- ScZnGaO4 [#74], Mg_Ga defect, 1 in 4: OFR2 calculated maximum bandgap in the neighbourhood of the Fermi energy 3.026 eV, calculated E_LUMO − E_HOMO 0.000 eV
- IrNiCuAl2Ga [I4mm]: r2SCAN ρ 9.475 g cm⁻³, average nearest-neighbour interatomic distance 2.526 Å, a-axis lattice constant 4.189 Å, cell parameter along the c axis 17.50 Å, mean separation ⟨d⟩ between aluminum and its 8 closest neighbors 2.545 Å, mean separation ⟨d⟩ between gallium and its 8 closest neighbors 2.570 Å
- SrAuSn2(001) [#63], 9.3 Å film: BLYP (remark: doubtful: it includes the strain energy of another functional's geometry) surface formation energy 0.2 J/m^2
- Rb3Li3Zn2CdS6 [#22]: PBEsol excess enthalpy over a mechanical mixture of I-4m2 RbLiCdS2 and I-4m2 RbLiZnS2 -2.023 meV atom⁻¹, hole effective mass (harmonic mean over directions) 0.889 m0
- CoPdNi2 [R3m]: EAM (force field) Voigt–Reuss–Hill shear modulus 53.22 GPa, isotropic Young's modulus in the Voigt–Reuss–Hill (VRH) scheme 142.8 GPa, elastic stiffness c11 244.2 GPa, elastic stiffness c12 131.5 GPa, elastic stiffness c13 93.68 GPa, elastic stiffness c33 234.8 GPa
- Co2PdNi [I-4m2]: PBEsol density of states N(E) averaged over approximately E_F ± 0.4 eV 1.142 states/eV per atom, electron spin polarization in an energy window around E_F -69.94 %, maximum site-projected spin moment 1.820 μB
- Mg2ScPd3 [#123], V_Pd (q = 0) defect (next to 4 Mg, 6 Pd and 4 Sc), 24-atom cell, from the pure elements: LDA (remark: doubtful: it includes the strain energy of another functional's geometry) defect formation enthalpy ΔH_f 2.1 eV
- InSnI3 [C2/m]: r2SCAN+SOC calculated electronic band gap 1.7 eV
- HfSbTe [#12], V_Te (q = 0) defect, 30-atom cell: PBEsol density of states N(E) averaged over approximately E_F ± 0.4 eV 0.287 states/eV per atom
- TaNb2W8 [C2/m], (110) surface, 9.3 Å film: SOGGA vacuum work function 4.0 eV
- TaZnAl2 [#123], V_Ta (q = 0) defect, 32-atom cell: HSE06 density of states N(E) averaged over approximately E_F ± 0.4 eV 0.242 states/eV per atom
- Ru3CoRh2Al6 [Cmmm], Ir substituting for Co, 1 in 4: PBEsol (remark: doubtful: it relaxed to a cell whose proportions differ from the given one's by over 8%) substitution energy -0.9 eV
- Co2WSi3 [#115], V_W (q = 0) defect, 24-atom cell: r2SCAN mean outward NN displacement Δr around the defect 0.008 Å, largest displacement magnitude among host-lattice atoms 0.059 Å
- Sr3Ta4O12 [#204], O_i (q = 0) defect, 38-atom cell: LDA density of states N(E) averaged over approximately E_F ± 0.4 eV 0.118 states/eV per atom
- SrRhCoO6 [P312], neutral Rh interstitial, 27-atom cell: AM05+U density of states N(E) averaged over approximately E_F ± 0.4 eV 0.626 states/eV per atom, electron spin polarization in an energy window around E_F -5.33 %, net spin magnetization integrated over the cell 2.118 μB, maximum site-projected spin moment 0.196 μB
- RaF2 [Fm-3m], (110) surface, 4.5 Å film: HSE06 calculated smallest direct gap 7.037 eV